At the r2SCAN level, orthorhombic Li$_{4}$TiO$_{4}$ (lithium orthotitanate) [Cmcm] shows a slope of E$_{g}$ versus pressure of 7.5 meV/GPa, a theoretical bandgap volume deformation potential α$_{V}$ of -0.64 eV, a theoretical V(∂E$_{g}$^dir/∂V) of -0.79 eV and a modulus of hydrostatic compression of 85.8 GPa.